{"compound": "cubic TiN", "space_group": "Fm3̄m, No. 225", "system": "atomic carbon adsorbed on the (100) surface, (501) vicinal without reconstruction, 10.5 Å wide terraces separated by steps running along [010], C–C spacing 8.4 Å parallel to the steps", "method": "GGA-PBEsol", "remark": "the same calculation in r2SCAN+rVV10 missed its lab check; the surface rearranges with the guest at the step, so a lower structure may exist", "E_terrace − E_step (total energies at the most stable site of each kind, positive if the step is preferred) [eV]": 1.23, "change in step formation energy per unit length when C moves from a terrace site to a step site [meV/Å]": -146, "log10 of the step-to-terrace site occupancy ratio (most stable site of each, dilute Boltzmann estimate at 25 °C)": 20.7, "log10 of the step-to-terrace site occupancy ratio (most stable site of each, dilute Boltzmann estimate at 200 °C)": 13.1, "log10 of the step-to-terrace site occupancy ratio (most stable site of each, dilute Boltzmann estimate at 400 °C)": 9.2}